PBEsol on r²SCAN geometries run on W substituted at the Ru position in non-crystalline Ru46W28N26, mean of the per-site values (remark: not checked against measurements; a learned potential made the glass; only 2 sites gave a value) finished: ΔE_sub, reference: bulk W, bulk Ru = -0.52 eV
hybrid DFT (HSE06) run on argutite (germania), N_O center, spin-polarized, total moment 0 μB at charge state +3 and 1 μB at charge state +2 (remark: it has rearranged away from the named sites; one charge is never the lowest (negative U); the same atoms are lower as another defect; a lower electronic state was found; such values missed their lab check) finished: lattice relaxation energy in charge state +3, starting from the relaxed structure of charge state +2 = 1.99 eV
ωB97X-D3(BJ) run on the gas-phase protolysis Hf(NH2)3I + NH3 → Hf(NH2)4 + HI finished: d(Hf–N) of the new bond in the first product = 2.05 angstrom, MBO of the newly formed Hf–N bond in product 1 = 1.09, Hirshfeld charge of Hf in the first product = 0.78 e, distance between the newly bonded H and I atoms in the second product = 1.61 angstrom, Mayer's bond order for the new hydrogen-iodine bond in the second-listed product = 0.99
r²SCAN+rVV10 run on W(110), with half a layer of O in threefold hollows (2×1), surface W atom (bonded to 2 O and 10 W, and to N of the adsorbate; 1.1 Å below the adsorbate-free surface's top heavy atom) beside the adsorbed product of the step N2H4 → NHNH2* + H* (N2H4 dissociates at a bond to H), coverage 0.88 per nm² (remark: the product may have lower forms) finished: shortest W–O bond length = 2.05 angstrom, max. W-O bond distance = 2.12 angstrom, minimum bond distance r_min(W–W) = 2.66 angstrom, maximum W–W bond length = 3.19 angstrom, length of the W-N bond to the adsorbed species = 2.17 angstrom
PBEsol on rescaled r²SCAN geometries run on Ti (titanium) (P63/mmc), freestanding 1.39 nm (0001) film, conduction along [11-20] at 300 K, 6 atomic planes thick (remark: not checked against measurements; functionals differ widely on its moments) finished: ballistic conductance per unit width at E − EF = -0.2 eV = 16.0 G₀/nm, ballistic conductance per unit width at E − EF = -0.1 eV = 16.1 G₀/nm, ballistic conductance per unit width at E − EF = +0.1 eV = 17.0 G₀/nm, ballistic conductance per unit width at E − EF = +0.2 eV = 18.2 G₀/nm
DD-r²SCAN run on hafnon (hafnium silicate), Al_Si–Si_Hf pair, lowest-energy structure taken separately for each charge (remark: not checked against measurements) finished: (-/2-) level relative to the valence band maximum = 6.45 eV, pressure coefficient of ε(-1/-2) − EV = 73 meV/GPa, pressure dependence of the (-1/-2) level depth below EC, d(EC − ET)/dP = -48 meV/GPa
r²SCAN+rVV10//rev-vdW-DF2 run on the reaction Si2H6* → SiH3SiH2* + H* on Si-terminated tetragonal WSi2(112) precovered with 8.0 Cl per nm², 1.24 nm² cell (remark: the same calculation in rev-vdW-DF2 missed its lab check on clean surfaces' barriers; the layer has a lower arrangement that the search missed; the saddle has no imaginary mode on a rigid slab; the surface itself rearranges; may include a further rebuilding of the surface; it binds differently on the clean surface) finished: transition-state energy relative to that on the clean surface, both referenced to the gas phase = 0.26 eV
DFT (r2SCAN) run on nitrogen dangling bond with three Ga neighbours plus an added F atom, near the interface of an Al2SiO5 on GaN(0001) stack, Al2SiO5/GaN interface 2, nitrogen-polar (000-1) orientation of the GaN, 1.2 Å into the GaN (remark: one site in one model; a metastable level in HSE06; a lower structure may be missing; the passivant doesn't stay bonded at the defect; the defect moves or rebonds away from this site; the carrier is trapped on other atoms nearby; its depth differs with its charge; the same calculation in HSE06 missed its lab check) finished: +1/-1 CTL relative to the GaN VBM = 0.09 eV
HSE06 on r²SCAN+rVV10 geometries run on 2H-WSe2 (P63/mmc) with Ti on 12.5% of the W sites (2.0×10²¹ cm⁻³), bulk layered crystal, periodic array of neutral dopants, at the undoped r2SCAN+rVV10 lattice, no spin-orbit coupling (remark: not checked against measurements; the valence band edge is ill-defined) finished: calculated mean energy of the in-gap dopant band (VBM = 0) = 0.17 eV, calculated lower edge of the in-gap impurity band relative to the VBM = 0.06 eV, calculated E_top − E_VBM for the impurity band in the gap = 0.53 eV, occupied fraction of the impurity-derived gap states = 0.0 %, degree of localisation on Ti of the impurity band in the gap = 19 %, projection of the in-gap impurity band onto the atoms adjacent to Ti = 17 %
DFT (r2SCAN) run on amorphous In-Ga-Zn-O (In:Ga:Zn = 4:2:3), O atom (bonded to 2 In and 1 Ga; 3.15 Å from the defect) at interstitial H (charge -1; as a hydroxyl; nearest metals Zn at 2.4 Å, In at 2.7 Å, In at 2.8 Å, In at 2.8 Å and Ga at 3.4 Å) (remark: not checked against measurements; a learned potential made the glass; it may ionize in a larger cell; metals trap two of the electrons, and in HSE06 such forms are almost never as stable as charge +1; includes a lasting rearrangement of the glass; without the cell's charged background, about 0.2 eV higher per unit of positive charge; with the core hole its sign may differ) finished: initial-state ΔBE(O 1s) vs. the O mean in the defect-free film = 0.14 eV, initial-state O 1s core-level binding energy shift relative to the same atom in the defect-free structure = 0.09 eV
TASK on r²SCAN geometries run on GaSb (F-43m) with Hg on 3.12% of the Ga sites (5.5×10²⁰ cm⁻³), periodic array of neutral dopants, at the undoped r2SCAN+rVV10 lattice, no spin-orbit coupling (remark: not checked against measurements) finished: hole Fermi energy Ev − EF of the undoped host at equal hole density in the rigid-band approximation = 0.272 eV, N(EF) of the undoped host with rigid bands at the same hole concentration = 3.2e+21 per eV per cm³
r²SCAN+rVV10//rev-vdW-DF2 run on surface reaction HCHO* → CH2* + O* on the (111) face of iridium at an initial methylcyclopentadienyl (MeCp) coverage of 1.9 nm⁻², supercell area of 1.61 nm² (remark: the same calculation in rev-vdW-DF2 missed its lab check on clean surfaces' barriers; an adsorbed state may be short-lived) finished: activation barrier for the back reaction starting from separately adsorbed products = 1.27 eV
ωB97M-V//ωB97X-D3(BJ) run on gas-phase reaction Ru(acac)2(CO) + SiH3NHSiH3 → RuH(N(SiH3)2)(acac)2(CO), second reactant: a molecular model of an imide bridge; surface modeled: silicon nitride; acac: acetylacetonate finished: κ_Eckart (highest TS, 100 °C) = 1, κ_Eckart (highest TS, 200 °C) = 1, κ_Eckart (highest TS, 300 °C) = 1, κ_Eckart (highest TS, 400 °C) = 1
LAK ΔSCF on r²SCAN geometries run on amorphous In-Ga-Zn-O (In:Ga:Zn = 1:4:1), metal with a share of the trapped electrons at an O vacancy (charge 0) (remark: not checked against measurements; a learned potential made the glass; some sites include a lasting rearrangement of the glass) finished: site-averaged Ga 2p CLS (44 Ga sites, site BE minus mean Ga BE in the defect-free film) = -0.36 eV, lowest Ga 2p chemical shift from the mean gallium binding energy in the defect-free film (44 sites where the atom is gallium) = -0.98 eV, shift in Ga 2p core-electron binding energy (ΔCEBE) from the Ga average of the film without defects, maximum of 44 gallium sites = 0.16 eV, intersite spread in the chemical shift of the Ga 2p photoelectron binding energy (1σ, restricted to the 44 sites where that atom is Ga) = 0.26 eV, average Ga 2p binding energy shift of the 34 Ga atoms coordinated by 3 O, with respect to the Ga average in the defect-free film = -0.34 eV, average Ga 2p binding energy shift of the 10 Ga atoms coordinated by 4 O, with respect to the Ga average in the defect-free film = -0.44 eV
transition-state theory on rev-vdW-DF2//r²SCAN+rVV10 run on bare α-Al2O3(0001), reaction SiH(NMe2)3 → SiH(NMe2)2* + NMe2* (dissociative adsorption), cell area 1.37 nm² (remark: r2SCAN+rVV10 missed its lab check on barriers) finished: base-10 logarithm of the forward reaction rate constant (s⁻¹) from the adsorbed complex at 100 °C = 6.7, base-10 logarithm of the forward reaction rate constant (s⁻¹) from the adsorbed complex at 200 °C = 8.0, base-10 logarithm of the forward reaction rate constant (s⁻¹) from the adsorbed complex at 300 °C = 8.8, base-10 logarithm of the forward reaction rate constant (s⁻¹) from the adsorbed complex at 400 °C = 9.4
DFT (r2SCAN) run on O-site N near the a-Al2O3/a-InGaZnO4 interface, mixed Ga/In/Zn coordination (2/1/1), 6.6 Å inside a-InGaZnO4 from interface 2 (remark: one site in one model; a metastable level in HSE06; the glass itself may hold the carrier; includes a wider rearrangement of the stack; not converged with the cell's size; its depth differs with its charge; the same calculation in HSE06 missed its lab check) finished: ε(+1/0) − E_VBM, a-InGaZnO4 = 0.74 eV